[r²SCAN+rVV10] H-adsorbed InP(110) (θ = 16.3 H/nm², initially adsorbate-free surface), 1.47 nm² supercell (remark: a rebuilt layer, which a real surface needn't reach; from a provisional projection): mean ICOHP of the intact back bonds to P before the modification (surface In bonded to 1 H of the added atoms) = -5.07 eV, mean ICOHP of the intact back bonds to P after the modification (surface In bonded to 1 H of the added atoms) = -4.06 eV